First-principles data

With HSEsol, we obtain for In2Ga5N7 (space group R3m) a volume per atom of 12.2 Å³ per atom.
Calculations on ordered In0.75Al0.25P0.75As0.25 (space group Amm2) ((010) in-plane biaxial strain of +2.4%, no out-of-plane cell relaxation) with DD-RSH-CAM yield a calculated smallest direct gap of 1.266 eV.
With HSE06, we obtain for Cd3Sn (space group Pm-3m) an incompressibility of 49 GPa.
Calculations on double perovskite NaLa2TaO6 (under biaxial strain of -0.8% in the (010) plane) with r2SCAN yield a calculated E_gap of 4.52 eV.
Calculations on LaCu2BiO2Se2 (space group P4mm) with r2SCAN (remark: without LO-TO splitting) yield a maximum zone-center phonon frequency (no LO-TO splitting) of 429 cm⁻¹.
With PBEsol, we obtain for In6NbSbTe4 (space group C2/m) a formation energy of 0.02 eV/atom.
Calculations on Ag2CuVTe4 (space group P-42m) with PET-OMAD-S (machine-learned potential) yield a formation energy of -0.11 eV/atom.
Calculations on B7P4Sb3 (space group R3m) with r2SCAN (remark: doubtful: the gap is so narrow that the bands may be inverted) yield an electron effective mass of 0.36 mₑ.